Calculated properties

When NiCu2Al (I4/mmm) is calculated with AM05, the calculated band gap is 0.00 eV.